When Pd3AuB [Amm2] is calculated with DFT-r2SCAN, the volume per atom is 14 Å³/atom.